Simulation summary

Calculations on the etch step (*O)3SiF + CF3(g) → (*O)2SiF• + *OCF3 (CF3• breaking the Si-O back bond, from the O side) on alpha-cristobalite SiO<sub>2</sub> (101) surface bearing 4.9 F per square nanometre (surface unit cell of 1.63 nm²) with transition-state theory on rev-vdW-DF2//r2SCAN+rVV10 (remark: r2SCAN+rVV10 missed its lab check on barriers; semilocal DFT tends to lower or remove radicals' barriers) yield a log10 of the rate of crossing the barrier in s⁻¹ (from the gas at 1 Torr, per free site, 25 °C) of -47.6, a log10 of the rate of crossing the barrier in s⁻¹ (from the gas at 1 Torr, per free site, 250 °C) of -26.7, a log10 of the rate of crossing the barrier in s⁻¹ (from the gas at 1 Torr, per free site, 600 °C) of -15.3 and a log10 of the rate constant of crossing the barrier in s⁻¹ (from the adsorbed state, 25 °C) of -39.3. Calculations on the etch step (*Si)2(*SiBr)SiBr + HBr(g) → (*Si)2SiBr2 + *SiHBr (HBr breaking the Si-Si dimer bond) on Br-terminated Si(100)-(2×1), one Br per dimer atom (surface unit cell of 1.18 nm²) with transition-state theory on RPBE//r2SCAN+rVV10 (remark: r2SCAN+rVV10 missed its lab check on barriers) yield a log10 of the rate of crossing the barrier in s⁻¹ (from the gas at 1 Torr, per free site, 25 °C) of -43.7, a log10 of the rate of crossing the barrier in s⁻¹ (from the gas at 1 Torr, per free site, 250 °C) of -23.9 and a log10 of the rate of crossing the barrier in s⁻¹ (from the gas at 1 Torr, per free site, 600 °C) of -13.2. With transition-state theory on rev-vdW-DF2//r2SCAN+rVV10, we obtain for the reaction Si2H6(g) → SiH3* + SiH3* (dissociative adsorption; SiH3 goes to the Si atom and SiH3 to the Ge atom) at the two atoms of one dimer (bare Si and bare Ge) on otherwise H-terminated Si<sub>0.5</sub>Ge<sub>0.5</sub>(001)-(2×1), coherently strained to Si (−2.0% strain) (surface cell area 2.36 nm²) (remark: r2SCAN+rVV10 missed its lab check on barriers; one random arrangement of the alloy) a log10 of the rate of crossing the barrier in s⁻¹ (from the gas at 1 Torr, per free site, 400 °C) of -0.5, a log10 of the rate of crossing the barrier in s⁻¹ (from the gas at 1 Torr, per free site, 600 °C) of 0.1, a log10 of the rate of crossing the barrier in s⁻¹ (from the gas at 1 Torr, per free site, 800 °C) of 0.5, a log10 of the rate of crossing the barrier in s⁻¹ (from the gas at 1 Torr, per free site, 1000 °C) of 0.8, a log10 of the rate constant of crossing the barrier in s⁻¹ (from the adsorbed state, 400 °C) of 6.8 and a log10 of the rate constant of crossing the barrier in s⁻¹ (from the adsorbed state, 600 °C) of 8.1.